DFT results

RPBE predicts that Cu diffusion along the coincidence interface of Ru(0001) with N-terminated TiN(111) (matched at 16:13 surface cells, rotated by 13.9°, TiN strained by 0.3% and 0.3%) (remark: the same calculation in r2SCAN missed its lab check; an idealized interface; not relaxed in its magnetic state) has a migration barrier of the pair of substitutional Cu and a vacancy on Ru sites (along [2-1-10]) of 2.20 eV and a migration barrier of the pair of substitutional Cu and a vacancy on Ru sites (along [01-10]) of 2.20 eV.